{"compound": "adsorbate-free TiN(100)", "system": "reaction Si2Cl6 → SiCl3* + SiCl3* (dissociative adsorption; SiCl3 = trichlorosilyl), in-plane supercell area 1.16 nm²", "method": "transition-state theory on rev-vdW-DF2//r2SCAN+rVV10", "remark": "r2SCAN+rVV10 missed its lab check on barriers", "log10(k/s⁻¹) from the adsorbed state at 100 °C": 6.1, "log10(k/s⁻¹) from the adsorbed state at 200 °C": 7.5, "log10(k/s⁻¹) from the adsorbed state at 300 °C": 8.4, "log10(k/s⁻¹) from the adsorbed state at 400 °C": 9.1}
{"compound": "a-Al2O3", "system": "reaction Al-O + H2 → Al-H + H-O of one molecule with one Al-O bond, one bond chosen for a low-lying TS, d(Al–O) = 1.72 Å, ∠Al–O–Al = 127° and 148° from this bond, 4 O on the attacked Al, 3 Al on the leaving O", "method": "r2SCAN on r2SCAN+rVV10 geometries", "remark": "the same calculation in r2SCAN+rVV10 missed its lab check on reaction energies; a learned potential made the glass; other bonds change too; the search is unsure in glasses with a metal; the attacked bond doesn't fully break; includes a lasting rearrangement of the glass", "overall reaction energy from the free gas molecule and guest-free glass to the product (negative if downhill) [eV]": 0.84}
{"compound": "substrate-free HfO2 film 6 cation layers thick, cut parallel to the (001) plane of the antipolar Pbca crystal", "system": "orientation given for a 10.0 × 5.2 × 5.0 Å bulk cell, uncapped film at its equilibrium in-plane lattice constants, areas referred to the as-cut film", "method": "r2SCAN+rVV10", "remark": "not checked against measurements", "mean Bader charge of the cations in cation layer 1, counted inward from the surface and averaged over the two faces [e]": 2.59, "mean Bader charge of the cations in cation layer 2, counted inward from the surface and averaged over the two faces [e]": 2.64, "mean Bader charge of the cations in cation layer 3, counted inward from the surface and averaged over the two faces [e]": 2.66}
{"compound": "a-SiO2 with 4.1 Si-CH3 groups/nm²", "system": "etch step (*O)3Si(CH3) + HF(g) + NH3(g) → (*O)3SiF + CH4(g) + NH3(g) (HF replacing CH3, with NH3 as the proton's relay), at the silicon atom originally bound to oxygen at 1.62, 1.64 and 1.67 Å and to carbon at 1.85 Å, with the 1.85 Å bond being cleaved, 1.45 nm² slab model", "method": "HSE06-D3(BJ)//r2SCAN+rVV10", "remark": "r2SCAN+rVV10 missed its lab check on barriers; a lower path may exist; may include the release of crowding strain; one patch of a glass that a learned potential made; one site of one small amorphous model", "activation energy E_a with respect to the adsorbed reactant state [eV]": 2.30, "TS energy relative to isolated reactants [eV]": 1.23, "reverse barrier height measured from the adsorbed product state [eV]": 3.24}